Simulation summary

V$_4$Co$_2$N (Fd-3m) by r²SCAN => bulk modulus 240 GPa
KLuSe$_2$ (R-3m) by r2SCAN + spin-orbit coupling => valence spin splitting 0.00 meV, valence spin splitting coefficient α 0.00 eV Å, conduction spin splitting 0.00 meV, conduction spin splitting coefficient α 0.00 eV Å
Mn$_5$Fe$_5$Si$_6$ (Amm2) by r²SCAN => magnetisation 1.48 T, spin polarisation at Fermi level -45 %
PbVSbO$_6$ (P312) by HSE06 => calculated band gap 1.61 eV
K$_2$UNp$_2$S$_6$ (C2/m) by r2SCAN+rVV10 => other spins edge below the valence band top 0.03 eV, other spins edge above the conduction band bottom 0.81 eV
BaY$_2$Ni$_4$Ga$_2$ (C2/m) by r²SCAN => field gradient Vzz (Ga) 8.97 ×10²¹ V/m², field gradient's asymmetry (Ga) 0.26, quadrupole coupling size (Ga) 37.1 MHz, highest NQR line (Ga) 18.8 MHz
C$_2$H$_3$MnN$_9$O (P2$_1$/c) by r2SCAN+rVV10 => mean electron mass 8.00 electron masses
Ru$_4$AuGa$_5$ (P4/mmm) by r²SCAN => bulk modulus 194 GPa